First-principles data

Ta$_2$FePdSn$_2$ intermetallic [#122]
functional: r2SCAN shifted to the HSE06 gap
calculated absorption edge offset above E$_g$: 0.75 eV
direct absorption onset at α = 10 μm⁻¹: 1.91 eV
direct contribution to the absorption coefficient at 589 nm: 43 per μm
ideal solar conversion efficiency of a 0.5 micron thick PV cell without phonon-assisted absorption: 14.3 %

ZnIn [P63/mmc]
functional: DFT (r2SCAN)
average QTAIM atomic volume of Zn: 17.5 Å^3
average QTAIM atomic volume of In: 24.6 Å^3

KTlRuF6 [I-4m2]
functional: r2SCAN shifted to the HSE06 gap
long-wavelength refractive index: 1.65
ε$_{inf}$: 2.73
index of refraction n for 589 nm light: 1.68
Δn (long-wavelength limit): 0.027
optical birefringence at 589 nm: 0.027
direct absorption onset at α = 1 μm⁻¹: 2.59 eV

As1 Ge2 Pd8 [#12]
functional: DFT (r2SCAN)
average interband ε₂ between 800 and 2500 nm: 28

Fe-langasite Sr$_3$Fe$_3$NbSi$_2$O$_{14}$
functional: r2SCAN+U shifted to the HSE06 gap
direct absorption onset at α = 1 μm⁻¹: 4.35 eV
calculated absorption edge offset above E$_g$: 0.28 eV
direct absorption onset at α = 10 μm⁻¹: 4.67 eV
direct contribution to the absorption coefficient at 589 nm: 0.00 per μm
ideal solar conversion efficiency of a 0.5 micron thick PV cell without phonon-assisted absorption: 0.0 %

C$_{18}$H$_{11}$BF$_5$NO [#2]
functional: r2SCAN+rVV10
principal component of the electric field gradient at the boron site: -0.119 ×10²¹ V/m²
(V$_{xx}$ − V$_{yy}$)/V$_{zz}$ at the B site: 0.75
magnitude of C$_Q$(B): 0.117 MHz
highest nuclear quadrupole resonance frequency of boron: 0.064 MHz
principal component of the electric field gradient at the oxygen site: 13.8 ×10²¹ V/m²
(V$_{xx}$ − V$_{yy}$)/V$_{zz}$ at the O site: 0.08

CrRh$_5$Pt$_6$ intermetallic [#71]
functional: DFT (r2SCAN)
size of the spin moment per chromium atom with spin-orbit interaction included: 2.93 Bohr magnetons
size of the spin moment per platinum atom with spin-orbit interaction included: 0.16 Bohr magnetons
total m$_s$ (with SOC): 0.27 μB per formula unit

strontium orthoplumbate [#55]
functional: DFT (r2SCAN)
⟨q$_{Bader}$⟩(Sr): 1.59 e
⟨q$_{Bader}$⟩(Pb): 2.02 e
⟨q$_{Bader}$⟩(O): -1.30 e

MgAu$_4$Zn$_2$ intermetallic [#139]
functional: DFT (r2SCAN)
CIELAB lightness: 91
CIELAB red-green coordinate a*: 0.00
b*: 6
colour coordinate C* (CIELAB): 6

zirconium iron silicide ZrFeSi$_2$ [#62]
functional: DFT (r2SCAN)
electronic DOS at the Fermi energy: 0.21 per eV per atom

Y$_5$Rh$_2$Ga intermetallic [#140]
functional: DFT (r2SCAN)
V/N: 24.4 Å3/atom

Sc2Mn5AlB2 [P4/mbm]
functional: DFT (r2SCAN)
principal component of the electric field gradient at the scandium site: 1.36 ×10²¹ V/m²
(V$_{xx}$ − V$_{yy}$)/V$_{zz}$ at the Sc site: 0.30
magnitude of C$_Q$(Sc): 7.26 MHz
highest nuclear quadrupole resonance frequency of scandium: 1.54 MHz
principal component of the electric field gradient at the aluminum site: 0.89 ×10²¹ V/m²
(V$_{xx}$ − V$_{yy}$)/V$_{zz}$ at the Al site: 0.00